| formula | space group | system | functional | remark | result |
|---|---|---|---|---|---|
| ZrO2 in the polar orthorhombic Pca2_1 phase | - | (011) film, -1% biaxial strain, homogeneous switching via Pbcm with O crossing the cation planes | HSE06 on r2SCAN+rVV10 geometries | - | calculated band-gap energy (at the transition state) 5.62 eV |
| GaN | P63mc | ordered alloy with Sc on 1 of 4 Ga sites, wurtzite structure, neutral Ga3ScN4 cell of symmetry P3m1, Sc fills whole (0001) planes, in shear on (10-10) along [-12-10], other stresses relaxed | PBEsol | not checked against measurements; a metastable form, as the cell has a lower one with no load; earlier instabilities weren't tested | ideal shear strength (first maximum of the true stress) 12.8 GPa; γ_eng at τ_peak 22.5 %; Δτ_ideal/τ_ideal(pure host) -33.4 % |
| Rh growth on the Rh(211) surface by thermal ALD with Rh(acac)3/O3/H2 cycles | - | doses: 10 Pa for 2 s then 100 Pa for 10 s then 100 Pa for 10 s, with 5 s purges, acac: acetylacetonate | a mean-field microkinetic model on optB88-vdW//rev-vdW-DF2 (worse than guessing on published processes) | this model missed its lab check; every site acts as a step edge in the model; the model has no sink for the precursor's carbon, so any that stays limits growth; saturation is unsure, as dense layers rebuild the surface | bottom of the ALD process temperature window, scan of 50–400 °C 75 °C |
| cubic scandium oxide | - | Pd at the Sc position (Pd_Sc), Wyckoff 8a site, 6-fold coordinated by O, mean neighbour distance 2.12 Å | DD-RSH-CAM | - | r_min(Pd–O), charge state q = -2 2.32 Å; distance of the Pd atom from the lattice site, charge -2 0.00 Å; r_min(Pd–O), charge state q = -3 2.11 Å; distance of the Pd atom from the lattice site, charge -3 1.08 Å |
| single Ni interstitial in amorphous SiOₓ, x = 1.75 | - | cell average, taking the minimum-energy configuration from each cell | HSE06 on r2SCAN geometries | not checked against measurements; the glass is a bond-switching model | double donor level (2+/+) above Ev 0.55 eV; donor level (+/0) above Ev 2.79 eV; acceptor level (0/−) above Ev 4.38 eV |
| amorphous Si2N2O with NH2, OH and NH surface densities of 1.7, 3.4 and 3.4 nm⁻², respectively | - | etch step (*O)SiF3 + HCl(g) → *OH + SiClF3(g) (HCl breaking the last Si-O back bond; once the site has reacted with 2 HF; the site also has a dative bond to *NH2), at the Si initially bonded to F at 1.64, 1.64 and 1.67 Å, N at 1.75 Å and O at 1.77 Å, breaking its 1.77 Å bond, 1.18 nm² cell | RPBE//r2SCAN+rVV10 | r2SCAN+rVV10 missed its lab check on barriers; a higher saddle may lie on the way; its edge-sharing tetrahedra may be unusually reactive; one patch of a glass that a learned potential made; one site of one small amorphous model; the reference surface relaxed to a lower form; the surface is metastable, as it has a lower form | transition-state energy relative to the separated reactants 2.70 eV |
| Al(Me-amd)I adsorbed on Al-terminated NiAl(100) | - | Me-amd: N,N'-dimethylacetamidinate | optB88-vdW//rev-vdW-DF2 | the same calculation in rev-vdW-DF2 missed its lab check; some starts fell apart, so it may be short-lived | formation energy w.r.t. Al(s) + CH4(g) + NH3(g) + HI(g) + H2(g) -0.97 eV |
| bare Ir(111) | - | C atom (in C14H17Ru; bonded to H, 2 C and Ru; one of 7 alike) of the adsorbed product of the step Ru(EtCp)2 → C14H17Ru* + H* (Ru(EtCp)2 dissociates at a C-H bond of an ethyl's CH3), coverage 0.98 per nm² | RPBE ΔSCF on r2SCAN+rVV10 geometries | not checked against measurements; the product may have lower forms; a charge-transfer final state, so the main line may lie higher | core-level C 1s binding-energy shift (relative to C bonded to H, 2 C and Ru in gaseous Ru(EtCp)2, the lower in binding energy of 2 such, after adding the adsorbate-free surface's work function) 0.37 eV |
| reaction Zr(CH3O)(MeCp)2(CH3)* + H* → Zr(MeCp)2(CH3)* + CH3OH* on Al-terminated D023-ZrAl3(110) | - | - | optB88-vdW//rev-vdW-DF2 | this method puts whole depositions too far uphill | ΔE of reaction with adsorbates at infinite separation 0.87 eV |
| gas-phase formation of TaHF4 and GeH3F from TaF5 and GeH4 via ligand exchange | - | - | PW6B95-D3(BJ)//ωB97X-D3(BJ) | not checked against measurements | enthalpy of reaction at 298 K 115.5 kJ/mol |
| silanol-terminated SiO2 (α-cristobalite, (101) face) with 4.9 single ≡Si–OH sites per nm² | - | C atom (in a molecule with no bond to the surface; bonded to 2 H, N and C; one of 2 alike) of intact adsorbed ethylenediamine, adsorbate coverage of 0.61 per nm² | r2SCAN on r2SCAN+rVV10 geometries | - | ground-state Bader charge of C 0.37 e; final-state Bader charge of C, including the core-hole charge -0.74 e; Bader electron gain ΔN of the adsorbate in response to core ionization (overestimates the transferred charge) 0.08; range of initial-state C 1s core-level shifts among like atoms (max − min) 0.16 eV |
| the gas-phase ion-pair formation e⁻ + Ti(SiMe3)(OMe)3 → Ti(OMe)3⁺ + SiMe3⁻ + e⁻ | - | - | r2SCAN-D4//ωB97X-D3(BJ) | not checked against measurements | reaction threshold energy from thermochemistry at 0 K 7.73 eV |
| aq. Cl2 oxidation of In(OH)2(H2O)-AsH2 (In-As bond, InAs cluster model) | - | 3 more waters included explicitly, 1 mol dm⁻³ etchant, oxidation proceeds stepwise | LC-ωPBE-D3(BJ)/SMD//B3LYP-D4 | this method missed its lab check; another path, with a much lower barrier, may be taken instead; rough, as its top isn't a saddle; the metal has fewer neighbors than in many solids, so may react far more easily than its film; the metal may hold too few waters; ωB97M-V's barriers on metals are below measured ones | activation free energy at 25 °C (largest rise from the reactants or any earlier minimum) 7.6 kJ/mol; common logarithm of the transition-state theory (TST) rate per bond per second in 1 molar etchant at 25 °C 11.5 |
| orthorhombic Hf0.5Zr0.5O2(100)/amorphous SiO2 stack | - | O atom (bonded to 1 Si at 1.60 Å and 1 Hf at 2.05 Å with an angle of 99°; 4.5 Å from the defect's centre; 0.9 Å into the amorphous SiO2 from the interface) at an O vacancy (charge -2; 0.4 Å into the orthorhombic Hf0.5Zr0.5O2 from the interface) in a stack | HSE06 | one small model of the interface; the alloy is an ordered stand-in | IAO-derived net atomic charge q(O) in the ground state -0.88 e |
| zinc-blende ZnS | F-43m | Ag–vacancy defect pair (Ag_Zn–V_Zn), most stable configuration of each charge state | HSE06 | it may have changed its form; not checked against measurements | ε(-1/-2) − E_VBM at -2% (001) biaxial strain, lowest-energy orientation 1.572 eV |
| F-terminated m-HfO2(-111) (18.3 F nm⁻²) | - | surface F atom (bonded to Hf; 0.5 Å below the adsorbate-free surface's top heavy atom) beside intact adsorbed H2O2, adsorbate coverage of 0.76 per nm² | HSE06 ΔSCF on r2SCAN+rVV10 geometries | its lab check passed, but had no case like this; the surface is metastable, as it has a lower form; a bond of the surface opens | F 1s BE (vs. E_vac of the adsorbate-free surface, one-point calibration to experiment) 691.15 eV |